Simulation summary

| Formula | Space group | Case | Functional | Result |
|---|---|---|---|---|
| IrRh₂CoAl₄ | R-3m | - | HSEsol | DOS within ~0.2 eV of EF 0.224 states/eV per atom |
| Ta₃ZnN | Cmcm | P = 2 GPa | DFT-r2SCAN | DOS within ~0.2 eV of EF 0.345 states/eV per atom |
| Fe₆CoGe | P4/mmm | - | DFT-PBEsol | DOS within ~0.2 eV of EF 0.808 states/eV per atom; near-EF spin polarization -29.73 %; highest spin magnetic moment among all atomic sites 2.389 μB |
| Hf₂Zr₆ON | Fm-3m | under uniaxial strain of +1% in the [110] direction, other dimensions fixed | AM05 | DOS within ~0.2 eV of EF 0.802 states/eV per atom |
| WRu2Pt | Amm2 | -3% biaxial strain in the (001) plane | HSE12s | DOS within ~0.2 eV of EF 0.429 states/eV per atom |
| Zr₂Ti₂Ag | Cmmm | - | DFT (LDA) | DOS within ~0.2 eV of EF 1.164 states/eV per atom |
| VSb₃N₅ | Cm | - | DFT-r2SCAN | DOS within ~0.2 eV of EF 0.234 states/eV per atom |
| Rh7Li | Fm-3m | - | DFT-HSE06 | DOS within ~0.2 eV of EF 0.595 states/eV per atom; Hill shear modulus 145.5 GPa; isotropic Young's modulus in the Voigt–Reuss–Hill (VRH) scheme 365.9 GPa; stiffness matrix element C11 394.6 GPa; stiffness matrix element C12 179.6 GPa; stiffness matrix element C44 178.2 GPa |
| Co₃NiCu₂ | Amm2 | - | DFT-HSE06 | DOS within ~0.2 eV of EF 0.310 states/eV per atom; near-EF spin polarization -33.89 %; highest spin magnetic moment among all atomic sites 2.160 μB |
| SrAlBi2 | P4/mmm | - | TM | DOS within ~0.2 eV of EF 0.412 states/eV per atom; mean carrier speed at the Fermi energy 8.354 10⁵ m/s |
| Pt₃CuGe₆ | R-3m | +3% uniaxial strain parallel to [0001] | DFT (LDA) | DOS within ~0.2 eV of EF 0.354 states/eV per atom |
| ScNiAl₂ | Cmcm | +1.2% uniaxial strain parallel to [100] | DFT-r2SCAN | DOS within ~0.2 eV of EF 0.411 states/eV per atom; E(ε) − E(0) 1.029 meV per atom; axial stress under uniaxial loading (tensile positive) 1.781 GPa |